Simulation summary

[HSE06@PBE] ordered In₀.₅Al₀.₅N (space group I4̄2d, no. 122): computed E_g = 2.36 eV [experiment: In0.5Al0.5N (alloy, wurtzite, P63mc): optical gap 2.56 eV (film, sputtered on sapphire, degenerate n-type 10^20-10^21 cm-3, Burstein-Moss shifted)]
[r²SCAN+D3(BJ)] SnZnO₂ (space group P2₁/m, no. 11): m_h* (harmonic average over directions) = 1.316 m_e